Calculated properties

1. LiBi$_2$PtO$_6$ (No. 14): r2SCAN formation energy from the elements -1.20 eV/atom
2. TaNi$_8$ (No. 139): r2SCAN formation energy from the elements -0.13 eV/atom
3. Zr$_3$Ta$_3$FeGa$_2$ (No. 189): r2SCAN formation energy from the elements -0.30 eV/atom
4. Zr$_4$Nb$_2$Al$_3$C$_3$ (No. 15): r2SCAN formation energy from the elements -0.72 eV/atom
5. Mn$_3$Pd$_2$Te$_8$ (No. 12): r2SCAN+rVV10 formation energy from the elements -0.34 eV/atom
6. ZrNi$_2$Pt (No. 63): r2SCAN formation energy from the elements -0.71 eV/atom
7. Mn$_3$Cr$_3$V$_2$O$_{16}$ (No. 1): r2SCAN+U formation energy from the elements -2.03 eV/atom
8. Rb2Ca2NpO6 (C2/m): r2SCAN+U formation energy from the elements -2.85 eV/atom
9. MgTiW(PO$_4$)$_3$ (No. 9): r2SCAN+U formation energy from the elements -2.63 eV/atom
10. Ti$_4$Mn$_2$Ge$_5$ (No. 72): r2SCAN formation energy from the elements -0.54 eV/atom
11. CrTaNbO$_6$ (No. 102): r2SCAN+U formation energy from the elements -2.86 eV/atom
12. BaSrBe$_2$Cl$_8$ (No. 148): r2SCAN+rVV10 formation energy from the elements -2.33 eV/atom
13. WFe5Ir6 (Immm): r2SCAN formation energy from the elements -0.18 eV/atom
14. HfPd$_2$Si$_2$ (No. 139): r2SCAN formation energy from the elements -0.71 eV/atom
15. VRuRh$_6$ (No. 123): r2SCAN formation energy from the elements -0.16 eV/atom
16. silver tellurate (No. 70): r2SCAN formation energy from the elements -0.56 eV/atom
17. Ba$_2$Sr$_3$Al$_6$ (No. 187): r2SCAN formation energy from the elements -0.26 eV/atom
18. MgGa$_4$Al$_4$ (No. 139): r2SCAN formation energy from the elements 0.06 eV/atom
19. MgHf$_3$Ir$_4$ (No. 166): r2SCAN formation energy from the elements -0.93 eV/atom
20. LiBaUTe$_3$ (No. 63): r2SCAN+rVV10 formation energy from the elements -1.47 eV/atom
21. AuIn$_8$Bi$_2$ (No. 12): r2SCAN formation energy from the elements -0.04 eV/atom
22. PbNbF$_7$ (No. 11): r2SCAN formation energy from the elements -3.15 eV/atom
23. Sc$_4$RhZn$_2$In (No. 166): r2SCAN formation energy from the elements -0.59 eV/atom
24. GdB12 (Fm-3m): r2SCAN formation energy from the elements -0.25 eV/atom